Calculated properties

Si at the (20-21)[1-210] symmetric tilt boundary in hexagonal close-packed Ru, occupying Ru lattice sites, 4.18 solutes per nm² by r²SCAN => minimum Si-Ru internuclear distance 2.36 Å, minimum Si-Si distance 2.70 Å, net Bader charge of the Si solute atom 0.58 e, additional expansion perpendicular to the boundary plane vs. the clean boundary -0.09 Å